Simulation summary

With PET-OMat-S (machine-learned potential), we obtain for Fe₂Pt₃Co₃ (#115) a K0 of 34 GPa. Calculations on SiSSe (P3m1) with PET-OMat-S+D3(BJ) (machine-learned potential) yield a K0 of 46 GPa. Calculations on ZrN (#194) with GGA-PBE yield a K0 of 246 GPa. Experiment gives ZrN (cubic rocksalt, Fm-3m) a bulk modulus of 249 GPa. Calculations on NiAgCu₂ (#3) with EAM (force field) yield a K0 of 114 GPa.